compound & space group & system & theory & remark & density of states within about 0.4 eV of the Fermi level [states/eV per atom] \\
\hline
YWO4 & Cmmm & neutral O vacancy (4-fold site), 24-atom cell & GGA-PBEsol & doubtful: the cell isn't fully relaxed & 0.204 \\